First-principles data

orthorhombic Bi1 O7 Ru2 Y1 [Imma, no. 74], 99Ru Mössbauer effect; r2SCAN; site-averaged isomer shift δIS (rel. to Ru metal): -0.28 mm/s
orthorhombic Al1 Ru2 Sc6 [Immm, no. 71], 99Ru Mössbauer effect; r2SCAN; site-averaged isomer shift δIS (rel. to Ru metal): 0.28 mm/s
trigonal La14 Pt6 Ru3 [P3m1, no. 156], 99Ru Mössbauer effect; r2SCAN; site-averaged isomer shift δIS (rel. to Ru metal): 0.13 mm/s
tetragonal Al4 Ru5 Si1 [P4/mmm, no. 123], 99Ru Mössbauer effect; r2SCAN; site-averaged isomer shift δIS (rel. to Ru metal): -0.39 mm/s
rhombohedral Al1 Hf2 Ru4 Sc1 [R-3m, no. 166], 99Ru Mössbauer effect; r2SCAN; site-averaged isomer shift δIS (rel. to Ru metal): -0.21 mm/s
orthorhombic Al2 Ga1 Ru3 [Cmmm, no. 65], 99Ru Mössbauer effect; r2SCAN; site-averaged isomer shift δIS (rel. to Ru metal): -0.45 mm/s
orthorhombic Al1 Ce1 Ru1 [Pnma, no. 62], 99Ru Mössbauer effect; r2SCAN; site-averaged isomer shift δIS (rel. to Ru metal): 0.06 mm/s
tetragonal Hf4 Ru5 Ti1 [P4/mmm, no. 123], 99Ru Mössbauer effect; r2SCAN; site-averaged isomer shift δIS (rel. to Ru metal): -0.07 mm/s
Nb2Ru4Zn3 [P-3m1], 99Ru Mössbauer spectrum; r2SCAN; site-averaged isomer shift δIS (rel. to Ru metal): -0.24 mm/s
WRu3 [I4/mmm], 99Ru Mössbauer spectrum; r2SCAN; site-averaged isomer shift δIS (rel. to Ru metal): 0.04 mm/s
monoclinic In1 Ru1 Y1 [P21/m, no. 11], 99Ru Mössbauer effect; r2SCAN; site-averaged isomer shift δIS (rel. to Ru metal): -0.21 mm/s
orthorhombic Ru6 Sc5 W1 [Cmmm, no. 65], 99Ru Mössbauer effect; r2SCAN; site-averaged isomer shift δIS (rel. to Ru metal): -0.08 mm/s
tetragonal Ru3 Sn1 Ti2 [P4/mmm, no. 123], 99Ru Mössbauer effect; r2SCAN; site-averaged isomer shift δIS (rel. to Ru metal): -0.25 mm/s
orthorhombic Ga3 Ge1 Ru4 [Pmmm, no. 47], 99Ru Mössbauer effect; r2SCAN; site-averaged isomer shift δIS (rel. to Ru metal): -0.60 mm/s
Zr2NbRu5B2 [P4/mbm], 99Ru Mössbauer spectrum; r2SCAN; site-averaged isomer shift δIS (rel. to Ru metal): -0.13 mm/s
orthorhombic Ru6 Sc1 Zr5 [Cmmm, no. 65], 99Ru Mössbauer effect; r2SCAN; site-averaged isomer shift δIS (rel. to Ru metal): -0.06 mm/s